DFT-PBE run on SnGe3Si8 (#156), -2% axial strain in the [0001] direction finished: E_strain = 4.438 meV per atom, tension-positive uniaxial stress = -3.144 GPa